Task: estimate the r²SCAN on HSE06 geometries result for C on O's site next to Hf on Zr's site in monoclinic ZrO2 (P21/c) (charge +1, spin 1/2, on the O site with 3 Zr at a mean 2.09 Å, about C1 symmetry, nucleus: Zr with 7 O at 2.07 to 2.25 Å, 3.06 Å from the atom with the most spin) (remark: the isotropic part lacks core polarization; in a test radical the isotropic part was over 25% off the all-electron value).
Answer: axial ⁹¹Zr hyperfine coupling b (A∥ = a + 2b) -1.06 MHz

Q: What does r²SCAN on HSE06 geometries give for the Si–O complex (Si_Hf–O_i) in HZO (Pc) (polar orthorhombic phase, Hf and Zr in alternate (001) planes, charge -1, spin 1/2, about C1 symmetry, nucleus: Zr with 8 O at 2.13 to 2.45 Å, 2.29 Å from the atom with the most spin) (remark: this charge is never the stable one; the isotropic part lacks core polarization; in a test radical the isotropic part was over 25% off the all-electron value)?
A: The axial ⁹¹Zr hyperfine coupling b (A∥ = a + 2b) is 0.69 MHz.